First-principles data

When the (0001) surface of ZnSn(BO3)2 (R-3) is calculated with r2SCAN, the valence band maximum below the vacuum level is 6.46 eV.